DFT results

Within r²SCAN, Ti6CN in P-31c is found to have a net magnetization of 0.00 μ_B/atom. Within HSE06, Sc3CrO6 in R-3, no. 148 is found to have a highest Γ-point phonon frequency without LO–TO splitting (HSE06) of 709 cm^-1, a band strength A of the most intense infrared absorption with the HSE06 hybrid functional of 1667 km/mol per formula unit, a HSE06 total integrated infrared absorption intensity per unit volume of 85.33 km/mol per Å³, a fraction of the total IR intensity in the strongest line (HSE06) of 17 % and a frequency ω of the mode with the highest IR intensity at the HSE06 level of 409 cm^-1. Within r²SCAN, Sb10Te3 in R-3m, no. 166 is found to have a luminous transmittance in daylight (10 nm film) of 8 %, a localised surface plasmon Q factor (−ε1/ε2) for 633 nm light of 0.17, a power reflection coefficient at 633 nm of 71 %, a ΔR between polarizations at 633 nm of 0 points, a ⟨ε2^inter⟩ (λ = 800–2500 nm) of 49.7 and a ⟨σ_abs⟩/V over the 700–1350 nm band for a small sphere in H₂O of 2.1 μm² per μm³. La3Co2Sn7 in Cmmm, no. 65 was studied in Meep, on r2SCAN, where its WGP ER (λ = 193 nm) equals 14.8 dB and its 193 nm transmittance as a wire-grid polarizer equals 30 %.